Calculated properties

According to DFT-PBEsol, ZrPdGeSi (Pmn2<sub>1</sub>, #31) has a bulk elastic modulus of 131 GPa.